At the SevenNet-0 (machine-learned potential) level, Ga4AlP4N (Cm) shows a bulk modulus of 72 GPa.
According to DFT-r2SCAN, the (001) surface of Ta3N5 (Cmcm) (15.5 Å film) (remark: doubtful: it includes the strain energy of another functional's geometry) has a surface energy of 1.89 J/m2.
At the DFT-PBEsol level, Ag3In (Cmmm) (under +0.5% of biaxial strain in the (110) plane) shows a lattice constant a of 5.823 Å, a lattice constant b of 5.881 Å and a lattice constant c of 4.159 Å.
According to DFT (LDA), the Ti4CN3(110) surface (P4/mmm) (8.5 Å film) (remark: doubtful: it includes the strain energy of another functional's geometry) has a surface energy of 1.87 J/m2.
According to DFT (LDA), the SrZrAg2Ga2(100) surface (Imm2) (8.6 Å film) (remark: doubtful: it includes the strain energy of another functional's geometry) has a surface energy of 1.46 J/m2.
According to DFT-PBE, SnBi2SeS2 (Immm) has a density of states within about 0.4 eV of the Fermi level of 0.452 states/eV per atom.
According to HSE06@PBE, a neutral vacant O site (Va_O) (next to 1 Si) in Sn2GeSiO8 (Pmmm) (24-atom cell) has a calculated widest gap near the Fermi level of 2.496 eV and a calculated gap between filled and empty levels of 2.496 eV.
According to DFT-PBEsol, the (111) surface of LaB6 (Pm-3m) (7.2 Å film) has a work function of 4.50 eV. Experimentally, it has a work function of 2.9 eV (single crystal, (111) face, thermionic and retarding methods).
At the MACE-MPA-0+D3(BJ) (machine-learned potential) level, Cs2BrCl (P4/mmm) shows a volume of 37.6 Å³/atom.
According to PET-MAD-S 1.6+D3(BJ) (machine-learned potential), In2AlBP4 (Cm) has a volume of 20.3 Å³/atom.
At the DFT-PBEsol level, the (010) surface of TiVO4 (Cmmm) (13.0 Å film) shows a mean distance to the nearest neighbour of 1.865 Å, a distance between the film's outermost nuclei of 12.33 Å and a shortest distance between two atoms of 1.776 Å.
According to HSEsol, the zinc-blende SiGe(110) surface (F-43m) (6.0 Å film, hydrogen-capped) has a calculated smallest direct gap of 2.156 eV.
At the DFT (LDA) level, Nb substituting for Zr in ZrBr3 (P63/mcm) (1 in 6) (remark: doubtful: the average over energy may be far from the value at the Fermi level itself, and can even change the other way) shows a density of states within about 0.4 eV of the Fermi level of 0.420 states/eV per atom.
At the DFT-PBE level, substitutional F on the O site (F_O) in Ba2LaSbO6 (R-3) (1 in 24) (remark: doubtful: a label or description may not fit the structure that was computed) shows a mean distance from the doped site to its nearest neighbour of 2.359 Å.
According to DFT-r2SCAN, an atomically thin sheet of LaOBiSeS has a calculated band gap of 1.13 eV.
At the MACE-MPA-0 (machine-learned potential) level, caesium bismuth bromide perovskite shows an energy of formation of -1.43 eV/atom.